Simulation summary

hexagonal gallium nitride, Be dopant on a Ga site, charge 0, spin 1/2, about C3v symmetry, nucleus: Ga with 4 N at 1.94 to 1.95 Å, 4.37 Å from the atom with the most spin, mean of 6 alike | HSE06 (remark: the isotropic part lacks core polarization) | ⁶⁹Ga principal hyperfine coupling constant (smallest in magnitude): -4.49 MHz | gallium-69 hyperfine parameter along the principal axis of second-strongest coupling: -6.66 MHz | largest-magnitude principal value of the ⁶⁹Ga hyperfine tensor: -6.99 MHz
ZB gallium arsenide, Pt dopant on a Ga site, charge 0, spin 3/2, about Td symmetry, nucleus: Ga with 4 As at 2.45 to 2.46 Å, 8.01 Å from the atom with the most spin, mean of 12 alike | HSE06 (remark: the ground state is unsure; the isotropic part lacks core polarization) | ⁶⁹Ga principal hyperfine coupling constant (smallest in magnitude): 4.64 MHz | gallium-69 hyperfine parameter along the principal axis of second-strongest coupling: 4.68 MHz | largest-magnitude principal value of the ⁶⁹Ga hyperfine tensor: 6.48 MHz
monoclinic gallium oxide, Ge dopant on a Ga site next to a Ca dopant on a Ga site, charge +1, spin 1/2, on the Ga site with 4 O at a mean 1.84 Å and the Ga site with 6 O at a mean 2.00 Å, about C1 symmetry, nucleus: Ga with 6 O at 1.93 to 2.07 Å, 2.07 Å from the atom with the most spin | HSE06 (remark: the isotropic part lacks core polarization) | ⁶⁹Ga principal hyperfine coupling constant (smallest in magnitude): -43.3 MHz | gallium-69 hyperfine parameter along the principal axis of second-strongest coupling: -44.1 MHz | largest-magnitude principal value of the ⁶⁹Ga hyperfine tensor: -45.4 MHz